Calculated properties

Q: What does ωB97M-V/SMD//B3LYP-D4 give for the first transition state in the aqueous cleavage of the Si-N bond of Si(OH)-NH at a corner of the cage Si4(NH)6, whose other corners bear H (a cluster model of silicon nitride) by F⁻ (3 further explicit waters, etchant at 1 mol/L, associative path; at this point: Si-F forms)?
A: The Si-N WBO (bond to leaving group) is 0.65, the IAO charge on the central Si atom is 1.75 e, the IAO atomic charge on the departing N atom is -1.17 e and the Wiberg bond order (WBO) of the forming silicon–fluorine bond is 0.21.

Task: estimate the PBE0-D3(BJ)//ωB97X-D3(BJ) result for the gas-phase dissociation CF2ClBr → CFClBr + F (remark: not checked against measurements).
Answer: bond dissociation energy (BDE) at 0 K 4.71 eV

Task: estimate the vdW-DF2 result for Ti(OMe)4 adsorbed on bare NiAl(110) (coverage 1.08 per nm², intact) (remark: the same calculation in r2SCAN+rVV10 missed its lab check; counts from the monomer, though the vapour can be largely dimers).
Answer: adsorption energy E_ads (negative = exothermic) -1.62 eV

Q: What does ωB97M-V//r2SCAN+rVV10 give for the reaction Hf* + F* + Hhfac(g) → Hf(hfac)* + HF(g) at a top Hf atom (originally bonded to 6 F) on HfF₄ (100) surface (cell area 1.52 nm²) (remark: not checked against measurements)?
A: The reaction energy of ligand uptake is -0.87 eV.

Q: What does RPBE//rev-vdW-DF2 give for the surface reaction AlH₂I_ads → AlHI_ads + H_ads on IrAl(110), Al/Ir termination (remark: a bond is so stretched that an adsorbate may be little more than its pieces)?
A: The intrinsic activation energy of the surface step, from the adsorbed reactant is 0.10 eV.

Task: estimate the r2SCAN+rVV10 result for the 180° DW on (314̄0) in wurtzite-type LiI (IDB* domain wall, kink-to-kink distance 3½ cells, elementary step carried by the kinks already present) (remark: not checked against measurements).
Answer: E_DW 31.2 mJ/m², domain-wall motion barrier per unit wall area 15.6 mJ/m², critical field for barrierless motion of the entire domain wall at 0 K 15 MV/cm and ΔP between the adjacent domains 44.7 μC/cm²

Task: estimate the PBEsol result for r-TiO₂ (rutile phase) ((001) epi film, biaxial strain -2%, SG P42/mnm, ideal rutile axes a ≤ b) (remark: the same calculation in r2SCAN+rVV10 missed its lab check; r2SCAN+rVV10 missed a lab check of how strain shifts anatase's soft mode; undoped rutile TiO2 comes out much too soft).
Answer: soft TO mode frequency for E ∥ a 123 1/cm, soft TO mode frequency for E ∥ b 123 1/cm, soft-mode frequency ω_s in the c direction 104 1/cm, a-axis soft-mode contribution normalized to the a-axis ionic dielectric constant 0.97, relative contribution of the soft mode to the lattice dielectric constant along b 0.97 and soft-mode fraction of the ionic dielectric constant along c 1

Q: What does B3LYP-D4/C-PCM give for the oxidative attack of H₂O₂ on the Ge–Si bond of the GeH(OH)₂–SiH₃ cluster model of SiGe in water (stepwise oxidation mechanism, 3 additional explicit waters, etchant concentration 1 mol/L) (remark: this method missed its lab check; ωB97M-V's barriers for Ge and SiGe are far above those from measured etch rates)?
A: The ΔG(lower → upper point) at T = 25 °C using the barrier-determining pair from ωB97M-V is 86.1 kJ mol⁻¹.

Q: What does r2SCAN+rVV10 give for the reaction N-H* + Si2Cl6 → N-Si(SiCl3)Cl2* + HCl (first ligand exchange; SiCl3 = trichlorosilyl) on Si(100)-(2×1), with one NH2 and one H on each dimer, and every NH2 on the same side of the row (1.18 nm² cell) (remark: this method missed its lab check on barriers)?
A: The energy barrier relative to the adsorbed reactants is 0.24 eV, the transition-state energy relative to the separated reactants is -0.42 eV, the reverse activation energy relative to the adsorbed products is 0.61 eV and the overall E_a (max. rise from any state to a later state, incl. desorption) is 0.80 eV.

Task: estimate the r2SCAN on r2SCAN+rVV10 geometries result for a substrate-free Hf₀.₅Zr₀.₅O₂ film 8 cation layers thick, cut parallel to the (112) plane of the tetragonal P42/nmc crystal (Miller indices referred to a 3.6 × 3.6 × 5.2 Å cell, alternating Hf and Zr planes, 3 HCl adsorbed per 37 Å² cell on each surface) (remark: not checked against measurements; it may have no barrier to the lower form; sensitive to the arrangement of H; only metastable).
Answer: absolute vacuum-level difference between the two surfaces 0.02 eV

Q: What does r2SCAN give for GaN (P63mc) with Zn on 6.25% of the Ga sites (2.7×10²¹ cm⁻³) (periodic array of neutral dopants, at the undoped r2SCAN lattice, no spin-orbit coupling) (remark: not checked against measurements)?
A: The computed band gap E_g of the undoped host is 2.327 eV.

Q: What does PBE0-D3(BJ)//ωB97X-D3(BJ) give for the gas-phase dissociative ionization e⁻ + GaMe(OSiMe3) → GaMe + OSiMe3⁺ (rearranged) + 2 e⁻ (remark: not checked against measurements)?
A: The thermodynamic threshold energy at 0 K is 9.08 eV.